Within DD-PBE0 on HSE06 geometries, Sr on Ga's site in wurtzite GaN (P63mc) (charge +1, spin 1, about Cs symmetry, nucleus: Ga with 4 N at 1.93 to 1.95 Å, 3.33 Å from the atom with the most spin, mean of 2 alike) is found to have a CQ(⁶⁹Ga) of -4.28 MHz and a local spin population from Voronoi analysis of -0.002 electrons.

Within r²SCAN on HSE06 geometries, the (Mg_Ga–N_O) defect complex in monoclinic gallia (charge +3, spin 1/2, on the O site with 3 Ga at a mean 1.91 Å and the Ga site with 6 O at a mean 2.00 Å, about C1 symmetry, nucleus: Ga with 4 O at 1.77 to 1.98 Å, 2.58 Å from the atom with the most spin) is found to have a CQ(⁶⁹Ga) of 50.7 MHz and a local spin population from Voronoi analysis of 0.015 electrons.

Within r²SCAN on HSE06 geometries, the (Hf_In–Zn_Ga) defect complex in indium gallium zinc oxide (InGaZnO4) (P2/m) (Ga and Zn ordered in rows, charge +1, spin 1/2, on the In site with 6 O at a mean 2.19 Å, about Cs symmetry, nucleus: Ga with 5 O at 1.88 to 1.99 Å, 1.94 Å from the atom with the most spin) is found to have a CQ(⁶⁹Ga) of 20.3 MHz and a local spin population from Voronoi analysis of -0.010 electrons.

Within r²SCAN on HSE06 geometries, the (Ga_Zr–N_O) defect complex in monoclinic zirconium oxide (P21/c) (charge +1, spin 1/2, on the O site with 3 Zr at a mean 2.09 Å, about C1 symmetry, nucleus: Ga with 4 O at 1.85 to 2.17 Å and 1 N at 1.93 Å, part of the defect, 1.93 Å from the atom with the most spin) (remark: this charge is never the stable one) is found to have a CQ(⁶⁹Ga) of -24.9 MHz and a local spin population from Voronoi analysis of -0.005 electrons.

Within DD-PBE0 on HSE06 geometries, the (Ga_Al–Ga_Al) defect complex in sapphire (aluminium oxide) (charge -1, spin 1/2, about C1 symmetry, nucleus: Ga with 6 O at 1.86 to 2.12 Å, part of the defect, 2.85 Å from the atom with the most spin) (remark: this charge is never the stable one) is found to have a CQ(⁶⁹Ga) of 10.3 MHz and a local spin population from Voronoi analysis of 0.001 electrons.

Within DD-PBE0 on HSE06 geometries, the (Ga_In–Ga_In) defect complex in bixbyite indium sesquioxide (charge +1, spin 1/2, on the In site with 6 O at a mean 2.18 Å and the In site with 6 O at a mean 2.19 Å, about C1 symmetry, nucleus: Ga with 6 O at 1.97 to 2.09 Å, part of the defect, 2.08 Å from the atom with the most spin) is found to have a CQ(⁶⁹Ga) of 13.3 MHz and a local spin population from Voronoi analysis of -0.008 electrons.